Task: estimate the DFT (PBE) result for Ti3B4C (R-3m, #166).
Answer: shear modulus μ 236 GPa and Young's modulus E 539 GPa

Task: estimate the DFT (PBE) result for HfNbSnB (P-3m1, #164).
Answer: E_form -0.51 eV per atom

Q: What does r2SCAN+U give for Ca2MnVO6 (P2_1/c, #14)?
A: The maximum atomic magnetic moment μ_max is 3.23 μ_B, the net magnetization is 0.43 T, the Fermi-level spin polarization magnitude is 100 % and the energetic preference for ferromagnetism over the lowest-lying alternative ordering is 8 meV per magnetic atom.

Q: What does r2SCAN meta-GGA give for K2NaAuH5 (I4/mcm, #140)?
A: The E_form is -0.15 eV per atom.

Q: What does r2SCAN+U give for Mg2FeO4 (C2/m)?
A: The E_form is -2.30 eV per atom.

Q: What does r2SCAN+rVV10 give for GdBrCl (P3m1, #156)?
A: The net magnetic moment μ is 2.67 μB/atom.

Task: estimate the r2SCAN+rVV10 result for Cu3MgBr5 (Cm, #8).
Answer: volume per atom 24.8 A^3/atom

Task: estimate the HSE06 hybrid DFT result for TlAlF4 (P4/mbm, #127).
Answer: calculated energy band gap 5.42 eV

Task: estimate the r2SCAN+rVV10 result for W3O4Cl8 (P2, #3).
Answer: net magnetic moment μ 0.00 μB/atom

Q: What does HSE06 hybrid DFT give for BaGeF4 (C2/m, #12)?
A: The calculated minimum vertical gap between the valence and conduction bands is 5.49 eV.

Q: What does r2SCAN meta-GGA give for Sr2Ir5B4 (Fmmm, #69)?
A: The volume per atom is 14.4 A^3/atom.

Q: What does r2SCAN+rVV10 give for AgLuTe2 (P-3m1, #164)?
A: The net magnetic moment μ is 0.00 μB/atom.

Task: estimate the HSE06, on r2SCAN+rVV10's cells result for TlLaSe2 (R-3m, #166).
Answer: HSE06 bandgap deformation potential dE_g/dlnV 5.23 eV and rate of change of the HSE06 band gap with pressure -127.6 meV per GPa

Task: estimate the r2SCAN meta-GGA result for CsAu2F7 (Cmce, #64).
Answer: net magnetic moment μ 0.00 μB/atom

Task: estimate the r2SCAN+U result for Ca2CrSbO6 (P-31c, #163).
Answer: ρ_calc 4.65 g/cc and energy above the convex hull of competing phases 38 meV per atom

Q: What does r2SCAN+U give for CsMnO2 (P4_12_12, #92)?
A: The maximum atomic magnetic moment μ_max is 3.38 μ_B, the net magnetization is 0.61 T, the Fermi-level spin polarization magnitude is 100 % and the energetic preference for ferromagnetism over the lowest-lying alternative ordering is 42 meV per magnetic atom.

Q: What does r2SCAN+U give for Ag3VF6 (C2/m, #12)?
A: The volume per atom is 14.8 A^3/atom.

Q: What does r2SCAN+rVV10 give for MnPO3F (P-3m1)?
A: The calculated energy band gap is 3.67 eV.

Q: What does r2SCAN+rVV10 give for AgOsBr6 (R-3, #148)?
A: The ρ_calc is 6.05 g/cc, the energy above the convex hull of competing phases is -1 meV per atom and the atomization energy per atom is 2.85 eV per atom.

Q: What does DFT (PBE) give for Fe2O2(CO3) (Cmm2)?
A: The ρ_calc is 2.23 g/cc, the energy above the convex hull of competing phases is 39 meV per atom and the atomization energy per atom is 5.43 eV per atom.

Task: estimate the r2SCAN+U result for RbTiF5 (P2_1, #4).
Answer: volume per atom 15.9 A^3/atom

Q: What does DFT (PBE) give for Zr2Ni2InSb (P-4m2, #115)?
A: The volume per atom is 19.4 A^3/atom.

Task: estimate the r2SCAN+rVV10 result for BaPd2P2 (P4/mmm, #123).
Answer: ρ_calc 6.66 g/cc, energy above the convex hull of competing phases -16 meV per atom, atomization energy per atom 4.55 eV per atom and density of states at the Fermi energy 0.20 per eV per atom

Task: estimate the HSE06 hybrid DFT result for LaCuCdAs2 (P3m1, #156).
Answer: calculated energy band gap 0.63 eV